Computed values

When bromine-doped 2H-MoTe2 (P63/mmc) at a doping level of 2.6×10²⁰ atoms/cm³ (1% Te-site substitution) (bulk layered crystal, periodic array of neutral dopants, at the undoped r2SCAN+rVV10 lattice, site symmetry m, no spin-orbit coupling) is calculated with LAK on r2SCAN+rVV10 geometries (remark: not checked against measurements; another form is close in energy, and other methods may prefer it), the atom-projected weight of Br at the conduction band edge EC is 0.3 % and the Ec(minority spin) − Ec(majority spin) is -0.002 eV.